DFT results

Compound & Space group & Functional & Result & expt. \\
\hline
CaCo$_4$Sn$_2$Sb$_{10}$ & #1 & r2SCAN+rVV10 & volumetric mass density 7.69 g/cc; formation energy with respect to competing phases -1 meV/atom; energy of cohesion 3.59 eV/atom & - \\
BaSi2 & I41/amd & r²SCAN & volumetric mass density 4.15 g/cc; formation energy with respect to competing phases 71 meV/atom; energy of cohesion 4.18 eV/atom; DOS(E$_F$) 0.33 per eV per atom & BaSi2 (orthorhombic BaSi2 type, Pnma): density 3.54 g/cm³ \\